First-principles data

OsMn3Ta2 (R-3m) / r2SCAN meta-GGA / mean Bader charge (Ta) 0.93 e / mean Bader charge (Mn) -0.02 e / mean Bader charge (Os) -1.81 e
BaSc(AsO4)2 (C2/m) / r2SCAN meta-GGA / mean Bader charge (Ba) 1.69 e / mean Bader charge (Sc) 2.21 e / mean Bader charge (As) 2.86 e / mean Bader charge (O) -1.20 e
Fe4YbGe2 (P4_2/mnm) / r2SCAN meta-GGA / mean Bader charge (Yb) 1.38 e / mean Bader charge (Fe) 0.07 e / mean Bader charge (Ge) -0.84 e
Ba3U4O12 (C2/m) / r2SCAN+U / mean Bader charge (Ba) 1.59 e / mean Bader charge (U) 2.69 e / mean Bader charge (O) -1.30 e